{"formula": "ordered Ti2Ga0.5Al0.5N (11-20) surface", "sg": "P-6m2, hexagonal", "case": "d_slab = 5.9 Å", "xc": "DFT-LDA", "E_vac − E_F [eV]": 3.01}
{"formula": "Sc3Ru2Pt", "sg": "P-3m1", "case": "Ni substituting for Pt, 1 in 6", "xc": "BEEF-vdW", "DOS within ~0.4 eV of E_F [states/eV per atom]": 0.458}
{"formula": "Sn4Ge2STe5", "sg": "P3m1, trigonal", "case": "neutral germanium-on-tellurium antisite defect (site 1 of 5), 36-atom supercell, referenced to the pure elements", "xc": "hybrid DFT (HSE06)", "remark": "doubtful: it includes the strain energy of another functional's geometry", "E_form [eV]": 1.27}
{"formula": "Mg3Y2Si3N8", "sg": "Pm, monoclinic", "case": "neutral interstitial yttrium, 32-atom supercell", "xc": "DFT (r2SCAN)", "total magnetic moment per cell [μ_B]": 1, "largest local spin magnetic moment μ_spin [μ_B]": 0.096}
{"formula": "Ga3Al4P7", "sg": "R3", "case": "neutral Al vacancy (site 1 of 2), 28-atom cell", "xc": "hybrid DFT (HSE06)", "calculated widest band gap in the vicinity of the Fermi level [eV]": 1.238, "calculated energy separation between the highest filled and lowest empty states [eV]": 0.734, "total magnetic moment per cell [μ_B]": 3, "largest local spin magnetic moment μ_spin [μ_B]": 0.381}
{"formula": "diamond cubic silicon", "xc": "GW (G0W0 from r2SCAN)", "calculated minimum direct energy gap [eV]": 3.288, "expt.": "smallest direct gap 3.4 eV (300 K)"}
{"formula": "MgAg2Cu (100) surface", "sg": "I4/mmm, tetragonal", "case": "d_slab = 10.0 Å", "xc": "DFT (r2SCAN)", "E_vac − E_F [eV]": 4.01}
{"formula": "Ni3Cu3Al2", "sg": "R3m, rhombohedral", "xc": "DFT (PBEsol)", "DOS within ~0.4 eV of E_F [states/eV per atom]": 0.538}
{"formula": "Zn2Hg2SSeTe2", "sg": "Pmm2", "xc": "Stillinger-Weber (force field)", "ΔH_mix relative to Zn4SSeTe2 (P-4m2) and Hg4SSeTe2 (P-4m2) [meV/atom]": 5.901}
{"formula": "Pt4Cu5", "sg": "I4/mmm", "case": "(001) surface, 7.6 Å film", "xc": "WC", "E_vac − E_F [eV]": 5.13}
{"formula": "ordered SnCd0.5Hg0.5S2", "sg": "P2/m, monoclinic", "xc": "PET-OMat-S (machine-learned potential)", "mean atomic volume [Å³ per atom]": 28.3}
{"formula": "Mg2YAg", "case": "(110) slab, ~7 Å thick", "xc": "optPBE-vdW", "calculated band gap [eV]": 0.00}
{"formula": "Ti4GaGe7", "sg": "C2, monoclinic", "xc": "DFT (PBEsol)", "DOS within ~0.4 eV of E_F [states/eV per atom]": 0.290}
{"formula": "Ba2Au3Zn4Ge", "sg": "P-4m2, tetragonal", "xc": "r2SCAN+SOC", "DOS within ~0.4 eV of E_F [states/eV per atom]": 0.429}
{"formula": "PtAuAg2", "sg": "P-6m2, hexagonal", "xc": "MS-PBEl", "remark": "doubtful: it includes the strain energy of another functional's geometry", "E_form [eV/atom]": -0.03}
{"formula": "V2Te3", "sg": "C2/m, monoclinic", "case": "freestanding sheet, number of layers: 2", "xc": "DFT-LDA", "E_vac − E_F [eV]": 4.84}
{"formula": "LaOH", "sg": "F-43m", "case": "(110) surface, 11.9 Å film", "xc": "r2SCAN+rVV10", "CBM depth below vacuum [eV]": 1.00}
{"formula": "ordered In0.25Al0.75As0.75Sb0.25 (010) surface", "sg": "Cm, monoclinic", "case": "d_slab = 10.4 Å", "xc": "DFT (PBEsol)", "calculated minimum direct energy gap [eV]": 1.040}
{"formula": "Ba2RuN2", "sg": "I4/mmm", "case": "neutral Ru vacancy, 25-atom cell, from the pure elements", "xc": "hybrid DFT (HSE06)", "remark": "doubtful: it includes the strain energy of another functional's geometry", "E_form [eV]": 3.20}
{"formula": "β-Ti3Au", "sg": "Pm-3n", "case": "Pb substituting for Ti, 1 in 24", "xc": "r2SCAN+SOC", "DOS within ~0.4 eV of E_F [states/eV per atom]": 1.001}
{"formula": "CuAl3", "sg": "R-3m", "case": "Hg substituting for Al (site 1 of 4), 1 in 24", "xc": "DFT (PBEsol)", "DOS within ~0.4 eV of E_F [states/eV per atom]": 0.373}
{"formula": "AgAsO3", "sg": "R-3, rhombohedral", "xc": "hybrid DFT (HSE06)", "calculated widest band gap in the vicinity of the Fermi level [eV]": 2.208, "calculated energy separation between the highest filled and lowest empty states [eV]": 2.208}
{"formula": "Cu2HgSiSeTe3", "sg": "Cm, monoclinic", "xc": "hybrid DFT (HSE06)", "E_form [eV/atom]": -0.28}
{"formula": "Pb2HgSnTe4", "sg": "P2/m, monoclinic", "xc": "DFT (r2SCAN)", "E_form [eV/atom]": -0.31}
{"formula": "In4Au3SnBi", "sg": "P3m1, trigonal", "case": "cadmium replacing indium (site 2 of 4), 1 of 16 replaced", "xc": "DFT (r2SCAN)", "ΔE_sub [eV]": 0.06}
{"formula": "Ag2Te3 (010) surface", "sg": "Immm, orthorhombic", "case": "d_slab = 4.3 Å", "xc": "MS-PBEl", "E_vac − E_F [eV]": 3.99}
{"formula": "Zr2PtS6", "sg": "P-3m1, trigonal", "case": "neutral zirconium-on-platinum antisite defect, 36-atom supercell, referenced to the pure elements", "xc": "r2SCAN+rVV10", "E_form [eV]": -3.09}
{"formula": "Ga3N2P (100) surface", "sg": "C2, monoclinic", "case": "d_slab = 15.2 Å", "xc": "DFT (PBEsol)", "CBM depth below vacuum [eV]": 4.45}
{"formula": "ordered Hf1.5Zr0.5Fe2Cu", "sg": "P1, triclinic", "xc": "DFT (r2SCAN)", "DOS within ~0.4 eV of E_F [states/eV per atom]": 0.961, "ΔH_mix relative to Zr2Fe2Cu (C2/c) and Hf2Fe2Cu (C2/c) [meV/atom]": 0.620}
{"formula": "Pd8Si2S", "sg": "P-1, triclinic", "case": "neutral palladium-on-silicon antisite defect, 33-atom supercell, referenced to the pure elements", "xc": "DFT (r2SCAN)", "E_form [eV]": 2.86}
{"formula": "rubidium hydrosulfide (100) surface", "sg": "Cmcm, orthorhombic", "case": "d_slab = 7.3 Å", "xc": "DFT (PBEsol)", "surface energy [J m⁻²]": 0.18}
{"formula": "ScPb2BiO6 (010) surface", "sg": "P21/c, monoclinic", "case": "d_slab = 5.8 Å", "xc": "DFT (PBEsol)", "ionization potential [eV]": 5.29}